θ-Al2O3 [C2/m], Al vacancy, charge 0, spin 3/2, on the Al site with 4 O at a mean 1.77 Å, about C2 symmetry, nucleus: Al with 6 O at 1.85 to 2.02 Å, 1.9 Å from the atom with the most spin, mean of 4 alike
functional: hybrid DFT (HSE06)
remark: the ground state is unsure; the isotropic part lacks core polarization
isotropic ²⁷Al HFCC: -8.03 MHz
²⁷Al anisotropic hyperfine constant b (A∥ = a + 2b): 0.41 MHz

wurtzite AlN [P63mc], vacancy of N, charge +2, spin 1/2, about C3v symmetry, nucleus: Al with 4 N at 1.88 to 1.89 Å, 3.14 Å from the atom with the most spin
functional: r2SCAN on HSE06 geometries
remark: the isotropic part lacks core polarization
isotropic ²⁷Al HFCC: 10.2 MHz
²⁷Al anisotropic hyperfine constant b (A∥ = a + 2b): 0.31 MHz